Q: What does r2SCAN on HSE06 geometries give for the indium-lithium pair (In_{Hf}–Li_{i}) in monoclinic HfO2 [P21/c] (-1 charge state, S = 1/2, symmetry close to C1) (remark: this charge is never the stable one)?
A: The total hafnium spin population is 0.64 electrons, the total indium spin population is 0.00 electrons, the total lithium spin population is 0.01 electrons and the total oxygen spin population is 0.35 electrons.

Task: estimate the DD-PBE0 on HSE06 geometries result for P on Si's site next to a vacancy of Si in HfSiO4 [I41/amd] (charge 0, spin 1/2, about C1 symmetry).
Answer: total hafnium spin population 0.00 electrons, total oxygen spin population 1.00 electrons, total phosphorus spin population 0.00 electrons and total silicon spin population 0.00 electrons